r2SCAN run on Au3CuPd2 [Cmmm] finished: nearest neighbours (Cu–Au) = 2.72 Å, nearest neighbours (Pd–Au) = 2.75 Å
r2SCAN+rVV10 run on UHg2F6 [P-31m] finished: nearest neighbours (U–F) = 2.08 Å, nearest neighbours (Hg–Hg) = 2.85 Å
r2SCAN+rVV10 run on SnCa2SrN [P4/mmm] finished: nearest neighbours (Ca–N) = 2.44 Å, nearest neighbours (Sr–N) = 2.61 Å, nearest neighbours (Sr–Sn) = 3.45 Å
r2SCAN+rVV10 run on HfAg3S4 [P-43m] finished: nearest neighbours (Hf–S) = 2.40 Å, nearest neighbours (Ag–S) = 2.55 Å
r2SCAN run on CaCo6Ga12 [R-3m] finished: nearest neighbours (Co–Ga) = 2.37 Å, nearest neighbours (Ca–Ga) = 3.20 Å
r2SCAN+rVV10 run on NpCrK2Se4 [P2/m] finished: nearest neighbours (Cr–Se) = 2.66 Å, nearest neighbours (Np–Se) = 2.88 Å, nearest neighbours (K–Se) = 3.17 Å
r2SCAN+rVV10 run on YAtBr2 [C2/m] finished: nearest neighbours (Y–Br) = 2.79 Å, nearest neighbours (Y–At) = 3.11 Å
r2SCAN run on CoEuCeH6 [F-43m] finished: nearest neighbours (Co–H) = 1.69 Å, nearest neighbours (Ce–H) = 2.56 Å, nearest neighbours (Eu–H) = 2.56 Å
r2SCAN run on Pt5Ni6V [Immm] finished: nearest neighbours (Ni–Pt) = 2.53 Å, nearest neighbours (V–Ni) = 2.59 Å
r2SCAN run on Cu3Ag4BaF12 [Im-3] finished: nearest neighbours (Cu–F) = 1.89 Å, nearest neighbours (Ag–F) = 2.37 Å, nearest neighbours (Ba–F) = 3.06 Å
r2SCAN run on Ni2Li3H7 [I4/mmm] finished: nearest neighbours (Ni–H) = 1.59 Å, nearest neighbours (Li–H) = 1.95 Å
r2SCAN run on Fe4B3 [Pnma] finished: nearest neighbours (B–B) = 1.75 Å, nearest neighbours (Fe–B) = 2.05 Å
r2SCAN+rVV10 run on TeBr4 [C2/c] finished: nearest neighbours (Te–Br) = 2.52 Å
r2SCAN run on Np2CoRbS4 [Cmcm] finished: nearest neighbours (Co–S) = 2.32 Å, nearest neighbours (Np–S) = 2.76 Å, nearest neighbours (Rb–S) = 3.30 Å
r2SCAN run on Al5Ta3 [Cmmm] finished: nearest neighbours (Ta–Al) = 2.72 Å, nearest neighbours (Al–Al) = 2.78 Å
r2SCAN run on UCr2Li3S6 [C2/m] finished: nearest neighbours (Cr–S) = 2.49 Å, nearest neighbours (Li–S) = 2.51 Å, nearest neighbours (U–S) = 2.70 Å